We ran PBEsol on intermetallic Pd3Pt2Fe3 (R-3m) (remark: not the ground state) and found that its calculated energy gap is 0.00 eV.
When the lead strontium calcium selenide Pb2SrCaSe4 (P2/m) is calculated with evGW@r2SCAN, the calculated energy gap is 2.36 eV.
When intermetallic Ti2CoAu (P4/mmm) is calculated with v2-sregTM, the calculated energy gap is 0.00 eV.
When MgSb4O8 (P-1) (on the lattice of MgBi4O8) is calculated with r2SCANh, the calculated energy gap is 2.41 eV.
We ran r²SCAN on intermetallic Pt2Au3 (I4/mmm) and found that its calculated energy gap is 0.00 eV.
When PbGe3Te4 (R3m) is calculated with PBEsol0, the calculated energy gap is 1.66 eV.
We ran HSE06 on LiHgSeH (R-3m) and found that its calculated energy gap is 1.81 eV.
When intermetallic Ta8Sn (I4/mmm) is calculated with HISS, the calculated energy gap is 0.00 eV.
We ran LAK on PdNi3GeSi3 (R3) and found that its calculated energy gap is 0.00 eV.
When the cadmium mercury zinc sulfide CdHgZnS3 (P3m1) is calculated with GW (G0W0@LDA), the calculated energy gap is 1.17 eV.
When sodium niobate (NaNbO3) (Pm-3m) (at 4 GPa) is calculated with r2SCAN+D3(BJ), the calculated energy gap is 2.15 eV. Experiment gives NaNbO3 (cubic, Pm-3m) at ambient pressure an optical gap of 3.29 eV (powder, polymerised gel synthesis, UV-visible absorption).
We ran AM05 on K4Pt2Te3Se (Cm) (+1.6% biaxial strain in the (100) plane) and found that its calculated energy gap is 0.68 eV.